* 4H-CSi, Fe(Si) defect, 4H polytype, charge +2, spin 1, on the hexagonal site of Si, about C3v symmetry, nucleus: C with 1 Fe at 1.91 Å and 3 Si at 1.92 to 1.93 Å, 1.91 Å from the atom with the most spin: HSE06 (remark: may be spin-contaminated) isotropic ¹³C hyperfine coupling a -12.9 MHz, axial ¹³C hyperfine coupling b (A∥ = a + 2b) -6.49 MHz, net spin on the atom (in its Voronoi cell) -0.145 electrons, net s spin on the atom (in its PAW sphere) -0.007 electrons, net p spin on the atom (in its PAW sphere) -0.094 electrons
* C in Fd-3m, Cl on C's site, charge -1, spin 1, about C2v symmetry, nucleus: C with 4 C at 1.53 to 1.59 Å, 3.7 Å from the atom with the most spin, mean of 2 alike: DD-PBE0 on HSE06 geometries isotropic ¹³C hyperfine coupling a 15.8 MHz, axial ¹³C hyperfine coupling b (A∥ = a + 2b) 0.52 MHz, net spin on the atom (in its Voronoi cell) 0.013 electrons